Simulation summary

ScIrCoIn(110) slab (F4̄3m, #216), 8.9 Å slab
functional: DFT-LDA
work function: 4.47 eV